Calculated properties

silicon dioxide (P3₁21, no. 152), α-quartz phase, tensile loading in the [101̄1̄] direction, remaining stresses relaxed to zero
functional: r2SCAN
remark: the indices depend on the axes' setting, which may be turned 180° about c from the usual one; past the peak, where the crystal may have given way
length of the most stretched Si–O bond at 5% tensile strain: 1.622 Å